Computed values

Formula & Symmetry & System & Method & Remark & Result \\
\hline
the gas-phase reaction TeH(iPr) → Te + C3H8 & - & - & PBE0-D3(BJ) & - & absolute wavenumber of the transition state's imaginary normal mode 994 cm-1; Te-H distance of the breaking bond at the TS 1.704 Å; Te-C distance of the breaking bond at the TS 2.491 Å; d(C-H) of the forming bond in the transition state 1.460 Å \\
glassy AlOF & - & reaction AlCl* + 2 F* → Al vacancy + AlF2Cl(g) at a top Al atom (originally bonded to 4 F and 2 O), reconstructed surface, 1.39 nm² cell & ωB97M-V//r²SCAN+rVV10 & not checked against measurements; one site of one small amorphous model & energy cost of releasing the etch product from the surface into the gas phase 5.43 eV \\
bcc Mo Σ5 (310)[001] symmetrical tilt grain boundary containing H & - & interstitial solute, areal density 6.37 nm⁻² & DFT (r2SCAN) & - & minimum H-Mo distance 1.97 Å; Bader charge q$_{B}$ of the H impurity -0.44 e; extra boundary-normal displacement of the grains compared with the clean boundary (positive = expansion) 0.06 Å \\
orthorhombic ZrO$_{2}$ (Pca21, No. 29) with 6.25% of its cations replaced by La, one (001) cation plane being filled before the adjacent one is started, and 1.56% of its O sites left vacant to balance the charge & - & fully relaxed Zr$_{30}$La$_{2}$O$_{63}$ supercell, single-domain, x_1 along the long axis and x_3 along P, with P referenced to fluorite & DFT (r2SCAN) & not checked against measurements & elastic stiffness constant C$_{11}$ 321 GPa; elastic stiffness constant C$_{22}$ 351 GPa; elastic stiffness constant C$_{33}$ 340 GPa; elastic stiffness constant C$_{23}$ 109 GPa; elastic stiffness constant C$_{13}$ 98 GPa; elastic stiffness constant C$_{12}$ 126 GPa \\
amorphous Al$_{2}$O$_{3}$ surface with an OH density of 7.2 nm⁻² & - & reaction MoCp2H2 → MoH(C5H5)2* + H* (MoCp2H2 = bis(cyclopentadienyl)dihydridomolybdenum), surface cell area 1.11 nm² & optB88-vdW//r²SCAN+rVV10 & not checked against measurements; one patch of a glass that a learned potential made; the slab has a lower form & ΔE, separated reactants → adsorbed products 0.53 eV \\
N$_{2}$* → 2 N* on F-precovered Ru(0001) (11.8 F/nm²) & - & supercell area of 1.02 nm² & optB88-vdW//rev-vdW-DF2 & not checked against measurements & Δ$_{r}$E for separately adsorbed species 0.20 eV \\
PH$_{3}$ on the fluorinated (111) surface of bixbyite In$_{2}$O$_{3}$ carrying 3.4 bridging F atoms per nm² & - & associative (non-dissociative) adsorption at 0.56 nm⁻² & RPBE-D3//r²SCAN+rVV10 & not checked against measurements & E$_{ads}$ (negative for stable adsorption) -0.66 eV \\
abstraction WCl$_{6}$(g) + H(g) → WCl$_{5}$(g) + HCl(g) & - & - & ωB97M-V//ωB97X-D3(BJ) & this method missed its lab check on transition metals' reaction enthalpies; strong spin-orbit coupling is left out & ΔH of reaction at 298 K -240.3 kJ mol⁻¹; Δ$_{r}$G(100 °C, 1 bar) -263.9 kJ mol⁻¹; Δ$_{r}$G(200 °C, 1 bar) -269.8 kJ mol⁻¹; Δ$_{r}$G(300 °C, 1 bar) -275.3 kJ mol⁻¹; Δ$_{r}$G(400 °C, 1 bar) -280.6 kJ mol⁻¹ \\
hexagonal GaN & - & pair made of a vacant Ga site and a F atom occupying a N lattice site, charge -1, Cs symmetry, atom: the defect's F, with 3 Ga as neighbours & RPBE at r²SCAN's lattice & - & Einstein frequency along the stiffest axis (all other atoms fixed, 72-site supercell, single k-point) 305 cm-1 \\
bare TiN(100) & - & reaction MoCl5 → MoCl4* + Cl* at a full inhibitor layer of thiophene (bound by thiophene → C4H3S* + ½ H2; 3.9 per nm²), 1.78 nm² cell, gas at 10 Pa & transition-state theory on r²SCAN+rVV10 & not checked against measurements; no saddle was found; the products lie above the transition state; with estimated vibrations & log10 of the gross forward rate per site in s⁻¹ at 400 °C, not corrected for the reverse reaction 4.1 \\
diamond cubic Si & Fd-3m & Zn in an interstitial position, μ$_{tot}$(q = +2) = 0 μB, μ$_{tot}$(q = +1) = 1 μB & DD-r²SCAN & such values missed their lab check & photoluminescence linewidth at 0 K for recombination of a conduction-band electron with the defect in charge state +2 0.05 eV; luminescence band width at 0 K for capture of a hole by the defect with charge +1 0.05 eV \\
shorted thin-film capacitor of wurtzite-structured AlN(0001) with Ti-terminated TiN(111) as top and bottom electrodes & - & thickness 12 cation planes, B1-TiN strained in plane to the ferroelectric, atomically sharp interfaces, monodomain & r²SCAN+rVV10 & this method missed its lab check; sensitive to spin; includes any change in the interface's bonding & ΔΦ$_{B}$ for electrons (P away from electrode − P toward electrode) -0.38 eV; change in electron Schottky barrier height on polarization reversal, scaled to a thick film (P away from minus toward the electrode) -0.37 eV; effective screening length λ$_{eff}$ -0.012 Å \\
hydroxylated (-111) surface of monoclinic HfO$_{2}$, bearing 2.3 terminal and 2.3 bridging OH groups per square nanometre & - & reaction (O)2HfCl2* + H2O → (O)2HfCl(OH)* + HCl (co-reactant's ligand exchange; following O-H* + HfCl4 → O-HfCl3* + HCl and then O-H* + O-HfCl3* → (O)2HfCl2* + HCl; the grafted Hf is bonded to two O of the surface), 1.31 nm² supercell & r²SCAN+rVV10 & the reference surface relaxed to a lower form & Hf-O bond length of the newly formed bond in the product 1.92 Å \\
OH-terminated amorphous SiO$_{2}$ (4.1 OH nm⁻²) & - & etch step (*O)Si(OH)3 + H2O(g) → *OH + Si(OH)4(g) (H2O breaking the last Si-O back bond, with a neighbouring group of the surface as the proton's relay; once the site has reacted with 2 H2O), initial coordination shell of the reacting Si: 4 O at 1.61, 1.61, 1.63 and 1.65 Å, scissile bond 1.63 Å, supercell area 1.45 nm² & transition-state theory on HSE06-D3(BJ)//r²SCAN+rVV10 with a ωB97M-V cluster correction & r2SCAN+rVV10 missed its lab check on barriers; one patch of a glass that a learned potential made; one site of one small amorphous model; the products lie above the transition state; the surface is metastable, as it has a lower form & log10 of the forward rate per vacant site (s⁻¹) from the gas at a reactant partial pressure of 1 Torr and 250 °C -7.8; log10 of the forward rate per vacant site (s⁻¹) from the gas at a reactant partial pressure of 1 Torr and 600 °C -4.5; log₁₀ of the surface reaction rate constant k (s⁻¹) from the adsorbed state at 25 °C -14.0; log₁₀ of the surface reaction rate constant k (s⁻¹) from the adsorbed state at 250 °C -3.5; log₁₀ of the surface reaction rate constant k (s⁻¹) from the adsorbed state at 600 °C 2.1 \\
gas-phase reaction [Hf(SMe)4]2 → 2 Hf(SMe)4 & - & - & a collision-limit estimate on r²SCAN-D4//PBE0-D3(BJ) & not checked against measurements & upper bound on log10(k∞/s⁻¹) at 200 °C 3.9; upper bound on log10(k∞/s⁻¹) at 300 °C 6.7; upper bound on log10(k∞/s⁻¹) at 400 °C 8.6 \\
aqueous Si-Ge scission with HF$_{2}$⁻ as the etching species (Si(GeH$_{3}$)(OH)$_{2}$-GeH$_{3}$ cluster for SiGe) & - & 3 additional explicit water molecules, 1 M etchant, associative mechanism & ωB97M-V/SMD//B3LYP-D4 & this method missed its lab check; ωB97M-V's barriers for Ge and SiGe are far above those from measured etch rates & free energy of activation ΔG$_{act}$ (25 °C, max. rise from reactants or any prior minimum) 50.9 kJ mol⁻¹; log10 of the pseudo-first-order Eyring rate constant per bond in s⁻¹ at 25 °C and 1 mol/L etchant 3.9; decimal logarithm of the second-order Eyring rate coefficient per bond in dm³ mol⁻¹ s⁻¹ at 25 °C and infinite dilution 3.9 \\